Compound, Symmetry, System, Theory, Result
orthorhombic GeSe, No. 63, -, TASK, DOS within ~0.2 eV of EF 0.043 states/eV per atom
monoclinic NbN, No. 8, keeping the WN lattice, AM05, DOS within ~0.2 eV of EF 0.298 states/eV per atom; Fermi velocity averaged over the Fermi surface 3.252 10⁵ m/s
Ir2CuZn3, Cmmm, -, PBEsol, "DOS within ~0.2 eV of EF 0.195 states/eV per atom; GH 73.32 GPa; polycrystalline Young's modulus (Hill) 195.8 GPa; Poisson's ratio (Voigt–Reuss–Hill average) 0.335; speed of sound (longitudinal, polycrystalline) 4.660 km/s; transverse acoustic velocity vT in polycrystalline form 2.321 km/s"
tetragonal Ti2ZnGa, No. 139, -, HSE06, DOS within ~0.2 eV of EF 0.611 states/eV per atom; Fermi velocity averaged over the Fermi surface 3.993 10⁵ m/s; GH 52.09 GPa; polycrystalline Young's modulus (Hill) 136.9 GPa; elastic stiffness constant C11 198.2 GPa; elastic stiffness constant C12 69.52 GPa
tetragonal NbVC, No. 129, -, HSE06, DOS within ~0.2 eV of EF 0.323 states/eV per atom
trigonal Al2P, No. 164, -, HSE06, DOS within ~0.2 eV of EF 0.334 states/eV per atom
orthorhombic Mg5Y, No. 65, -, revTPSS, DOS within ~0.2 eV of EF 0.588 states/eV per atom
rhombohedral ZrTi2VN4, No. 160, -, PBEsol, DOS within ~0.2 eV of EF 0.488 states/eV per atom; GH 178.6 GPa; polycrystalline Young's modulus (Hill) 445.9 GPa; elastic stiffness constant C11 509.3 GPa; elastic stiffness constant C12 161.9 GPa; elastic stiffness constant C13 204.7 GPa
NiSi, Pmmn, +3% shear strain between [010] and [100], r2SCAN, DOS within ~0.2 eV of EF 0.261 states/eV per atom; Fermi velocity averaged over the Fermi surface 5.944 10⁵ m/s; total energy per atom referenced to zero strain 3.979 meV per atom; shear stress 3.788 GPa
tetragonal ordered Ba0.5Ca0.5Eu2, No. 123, -, PBEsol, DOS within ~0.2 eV of EF 1.739 states/eV per atom; spin polarization near EF 39.94 %; GH 8.89 GPa; polycrystalline Young's modulus (Hill) 22.15 GPa; elastic stiffness constant C11 29.37 GPa; elastic stiffness constant C12 0.09 GPa
hexagonal Mo4InC2As, No. 187, -, LDA (VWN), DOS within ~0.2 eV of EF 0.598 states/eV per atom
trigonal NbMoSi2C4, No. 156, under 4 GPa, r2SCAN+SOC, DOS within ~0.2 eV of EF 0.435 states/eV per atom